Simulation summary

compound, symmetry, theory, average volume per atom [Å3/atom]
Sr2CoNbO6, Fm-3m, PBEsol, 11